| Formula | Case | Method | Remark | Thermodynamic charge transition level ε(+3/+1) referenced to the GaAs valence band maximum [eV] | Thermodynamic charge transition level ε(+2/+1) referenced to the GaAs valence band maximum [eV] |
|---|---|---|---|---|---|
| single As vacancy near where Al$_2$O$_3$ meets the Ga-terminated (001) face of GaAs | 1.7 Å from interface 1 into the GaAs, whose upper (001) face is cation-terminated and abuts Al$_2$O$_3$ | HSE06 | one site in one model; one charge is only metastable; includes a wider rearrangement of the stack; this method missed its lab check | -0.02 | -0.27 |